First-principles data

beta-Si$_{3}$N$_{4}$, Au substituting for Si, charge -2, spin 1/2, about C1 symmetry, nucleus: N with 2 Si at 1.66 to 1.67 Å and 1 Au at 2.09 Å, 2.09 Å from the atom with the most spin
functional: PBEsol on HSE06 geometries
isotropic hyperfine parameter A$_{iso}$ of ¹⁴N: 42.8 MHz
nitrogen-14 anisotropic hyperfine parameter (A∥ − a)/2: 11.9 MHz
e²Qq/h (¹⁴N): -2.80 MHz
spin-up minus spin-down electron count in the atom's Voronoi cell: 0.243 electrons